Q: What does transition-state theory on optB88-vdW//r2SCAN+rVV10 give for HfCl4 adsorbed on a full inhibitor layer of (dimethylamino)trimethylsilane (bound by SiMe3(NMe2) + H* → SiC3H9* + C2H7N; 2.7 per nm²), less one molecule per cell, on OH-terminated a-MoO3 (4.1 OH/nm²) as a model for molybdenum native oxide (in-plane cell area 1.46 nm²) (remark: not checked against measurements; one patch of a glass that a learned potential made; with estimated vibrations)?
A: The Arrhenius activation energy of molecular desorption at 250 °C is 1.22 eV, the log10 of the rate constant for non-dissociative desorption in s⁻¹ at 150 °C is 2.4, the log10 of the rate constant for non-dissociative desorption in s⁻¹ at 250 °C is 5.2 and the log10 of the rate constant for non-dissociative desorption in s⁻¹ at 350 °C is 7.1.

Q: What does transition-state theory on r2SCAN+rVV10 give for RuO4 adsorbed on a full inhibitor layer of 3-hexyne (bound by hexyne → C6H9* + ½ H2; 2.7 per nm²), less one molecule per cell, on clean copper (111) surface (in-plane cell area 1.48 nm²) (remark: not checked against measurements; with estimated vibrations)?
A: The Arrhenius activation energy of molecular desorption at 250 °C is 3.47 eV, the log10 of the pre-exponential factor for molecular desorption in s⁻¹ at 250 °C is 17.0, the log10 of the rate constant for non-dissociative desorption in s⁻¹ at 150 °C is -24.4, the log10 of the rate constant for non-dissociative desorption in s⁻¹ at 250 °C is -16.4 and the log10 of the rate constant for non-dissociative desorption in s⁻¹ at 350 °C is -11.1.

Q: What does transition-state theory on r2SCAN+rVV10 give for phenylphosphonic acid adsorbed on methylated a-SiO2 representing SiOCH, with surface densities of 2.8 nm⁻² for Si-CH3 and 1.4 nm⁻² for OH (in-plane cell area 1.45 nm²) (remark: not checked against measurements; one patch of a glass that a learned potential made; the slab may have a lower form)?
A: The Arrhenius activation energy of molecular desorption at 250 °C is 1.34 eV, the log10 of the pre-exponential factor for molecular desorption in s⁻¹ at 250 °C is 19.3, the log10 of the rate constant for non-dissociative desorption in s⁻¹ at 150 °C is 3.3, the log10 of the rate constant for non-dissociative desorption in s⁻¹ at 250 °C is 6.3, the log10 of the rate constant for non-dissociative desorption in s⁻¹ at 350 °C is 8.4 and the log10 of the rate constant for non-dissociative desorption in s⁻¹ at 450 °C is 9.9.

Task: estimate the transition-state theory on optB88-vdW//r2SCAN+rVV10 result for Mo(CO)6 adsorbed on a full inhibitor layer of butanal (bound by butanal → C4H8O*; 0.9 per nm²) on amorphous Si3N4, surface groups: 4.3 NH2/nm² + 4.3 NH/nm² (in-plane cell area 1.16 nm²) (remark: not checked against measurements; one patch of a glass that a learned potential made; the slab has a lower form; with estimated vibrations).
Answer: Arrhenius activation energy of molecular desorption at 250 °C 0.64 eV, log10 of the rate constant for non-dissociative desorption in s⁻¹ at 150 °C 8.8, log10 of the rate constant for non-dissociative desorption in s⁻¹ at 250 °C 10.3 and log10 of the rate constant for non-dissociative desorption in s⁻¹ at 350 °C 11.2

Q: What does transition-state theory on optB88-vdW//r2SCAN+rVV10 give for MoO2Cl2 adsorbed on a full inhibitor layer of 3-hexyne (bound by hexyne → C6H9* + ½ H2; 3.3 per nm²) on clean molybdenum (110) surface (in-plane cell area 1.54 nm²) (remark: not checked against measurements; the adsorbed precursor is ionized, so this holds only at about one per cell; with estimated vibrations)?
A: The Arrhenius activation energy of molecular desorption at 400 °C is 0.59 eV, the log10 of the rate constant for non-dissociative desorption in s⁻¹ at 250 °C is 10.7, the log10 of the rate constant for non-dissociative desorption in s⁻¹ at 400 °C is 12.0 and the log10 of the rate constant for non-dissociative desorption in s⁻¹ at 550 °C is 12.8.

Q: What does transition-state theory on optB88-vdW//r2SCAN+rVV10 give for MoO2Cl2 adsorbed on a full inhibitor layer of CF3COOH (bound by CF3COOH + OH* → C2O2F3* + H2O; 3.6 per nm²), less one molecule per cell, on amorphous Al2O3 with 7.2 OH/nm² (in-plane cell area 1.11 nm²) (remark: not checked against measurements; one patch of a glass that a learned potential made; the slab has a lower form; with estimated vibrations)?
A: The Arrhenius activation energy of molecular desorption at 400 °C is 1.14 eV, the log10 of the rate constant for non-dissociative desorption in s⁻¹ at 250 °C is 7.4, the log10 of the rate constant for non-dissociative desorption in s⁻¹ at 400 °C is 9.9 and the log10 of the rate constant for non-dissociative desorption in s⁻¹ at 550 °C is 11.5.

Task: estimate the transition-state theory on rev-vdW-DF2//r2SCAN+rVV10 result for tetrakis(ethylmethylamido)hafnium adsorbed on clean ruthenium (0001) surface (in-plane cell area 1.01 nm²) (remark: this method missed its lab check on desorption; crowded by its periodic images).
Answer: Arrhenius activation energy of molecular desorption at 250 °C 3.10 eV, log10 of the rate constant for non-dissociative desorption in s⁻¹ at 150 °C -13.2, log10 of the rate constant for non-dissociative desorption in s⁻¹ at 250 °C -6.1, log10 of the rate constant for non-dissociative desorption in s⁻¹ at 350 °C -1.3 and log10 of the rate constant for non-dissociative desorption in s⁻¹ at 450 °C 2.1

Task: estimate the transition-state theory on r2SCAN+rVV10 result for tetrakis(dimethylamido)hafnium adsorbed on a full inhibitor layer of (diethylamino)trimethylsilane (bound by SiMe3(NEt2) → SiC7H18N* + ½ H2; 2.0 per nm²), less one molecule per cell, on clean tungsten (110) surface (in-plane cell area 1.48 nm²) (remark: not checked against measurements; with estimated vibrations).
Answer: Arrhenius activation energy of molecular desorption at 250 °C 1.89 eV, log10 of the pre-exponential factor for molecular desorption in s⁻¹ at 250 °C 23.7, log10 of the rate constant for non-dissociative desorption in s⁻¹ at 150 °C 1.1, log10 of the rate constant for non-dissociative desorption in s⁻¹ at 250 °C 5.5 and log10 of the rate constant for non-dissociative desorption in s⁻¹ at 350 °C 8.4

Task: estimate the transition-state theory on rev-vdW-DF2//r2SCAN+rVV10 result for MoF6 adsorbed on clean TiN(100) (in-plane cell area 1.16 nm²) (remark: not checked against measurements; a structure isn't fully relaxed).
Answer: Arrhenius activation energy of molecular desorption at 250 °C 3.96 eV, log10 of the rate constant for non-dissociative desorption in s⁻¹ at 150 °C -29.0, log10 of the rate constant for non-dissociative desorption in s⁻¹ at 250 °C -20.0, log10 of the rate constant for non-dissociative desorption in s⁻¹ at 350 °C -13.9 and log10 of the rate constant for non-dissociative desorption in s⁻¹ at 450 °C -9.5

Q: What does transition-state theory on r2SCAN+rVV10 give for MoCl5 adsorbed on a full inhibitor layer of butanethiol (bound by BuSH + OH* → C4H9S* + H2O; 3.3 per nm²) on amorphous HfO2 with 6.7 OH per nm² (1.19 nm² cell) (remark: not checked against measurements; one patch of a glass that a learned potential made; with estimated vibrations)?
A: The Arrhenius activation energy of molecular desorption at 400 °C is 1.57 eV, the log10 of the pre-exponential factor for molecular desorption in s⁻¹ at 400 °C is 19.1, the log10 of the rate constant for non-dissociative desorption in s⁻¹ at 250 °C is 3.9, the log10 of the rate constant for non-dissociative desorption in s⁻¹ at 400 °C is 7.3 and the log10 of the rate constant for non-dissociative desorption in s⁻¹ at 550 °C is 9.4.

Task: estimate the transition-state theory on optB88-vdW//r2SCAN+rVV10 result for HfCl4 adsorbed on a full inhibitor layer of 3-hexyne (bound by hexyne → C6H9* + ½ H2; 3.4 per nm²), less one molecule per cell, on clean cobalt (0001) surface (in-plane cell area 1.47 nm²) (remark: not checked against measurements; with estimated vibrations).
Answer: Arrhenius activation energy of molecular desorption at 250 °C 0.66 eV, log10 of the rate constant for non-dissociative desorption in s⁻¹ at 150 °C 8.6, log10 of the rate constant for non-dissociative desorption in s⁻¹ at 250 °C 10.1 and log10 of the rate constant for non-dissociative desorption in s⁻¹ at 350 °C 11.1

Task: estimate the transition-state theory on r2SCAN+rVV10 result for tetrakis(dimethylamido)hafnium adsorbed on a full inhibitor layer of butanal (bound by butanal → C4H7O* + H*; 3.8 per nm²), less one molecule per cell, on clean (001) surface of C54-type TiSi2 (in-plane cell area 1.57 nm²) (remark: not checked against measurements; the inhibitors move aside, over an unknown barrier; the slab has a lower form; with estimated vibrations).
Answer: Arrhenius activation energy of molecular desorption at 250 °C 1.02 eV, log10 of the pre-exponential factor for molecular desorption in s⁻¹ at 250 °C 19.1, log10 of the rate constant for non-dissociative desorption in s⁻¹ at 150 °C 7.0, log10 of the rate constant for non-dissociative desorption in s⁻¹ at 250 °C 9.3 and log10 of the rate constant for non-dissociative desorption in s⁻¹ at 350 °C 10.9

Task: estimate the transition-state theory on r2SCAN+rVV10 result for HfCl4 adsorbed on a full inhibitor layer of (dimethylamino)trimethylsilane (bound by SiMe3(NMe2) → SiC5H14N* + ½ H2; 1.8 per nm²), less one molecule per cell, on bare Pt(111) (1.67 nm² cell) (remark: not checked against measurements; with estimated vibrations).
Answer: Arrhenius activation energy of molecular desorption at 250 °C 2.52 eV, log10 of the pre-exponential factor for molecular desorption in s⁻¹ at 250 °C 17.2, log10 of the rate constant for non-dissociative desorption in s⁻¹ at 150 °C -12.8, log10 of the rate constant for non-dissociative desorption in s⁻¹ at 250 °C -7.1 and log10 of the rate constant for non-dissociative desorption in s⁻¹ at 350 °C -3.2

Task: estimate the transition-state theory on r2SCAN+rVV10 result for HfCl4 adsorbed on a full inhibitor layer of 3-hexyne (bound by hexyne + H* → C6H11*; 2.7 per nm²) on amorphous TiO2 with 4.1 OH/nm² (in-plane cell area 1.46 nm²) (remark: not checked against measurements; one patch of a glass that a learned potential made; with estimated vibrations).
Answer: Arrhenius activation energy of molecular desorption at 250 °C 1.92 eV, log10 of the pre-exponential factor for molecular desorption in s⁻¹ at 250 °C 17.8, log10 of the rate constant for non-dissociative desorption in s⁻¹ at 150 °C -5.1, log10 of the rate constant for non-dissociative desorption in s⁻¹ at 250 °C -0.7 and log10 of the rate constant for non-dissociative desorption in s⁻¹ at 350 °C 2.3